{"formula": "Cu(111) (clean surface)", "case": "surface Cu atom (bonded to 9 Cu, and to P of the adsorbate; 0.1 Å above the adsorbate-free surface's top heavy atom) beside intact adsorbed PCl3, coverage 1.14 per nm²", "xc": "RPBE ΔSCF on r²SCAN+rVV10 geometries", "remark": "its lab check passed, but had no case like this; at best metastable, as a reacted form is lower", "Cu 2p3/2 binding energy (referenced to the Fermi level, calibrated to one measured line) [eV]": 933.30, "binding energy offset of the copper 2p3/2 photoemission peak from the substrate's own peak [eV]": 0.49}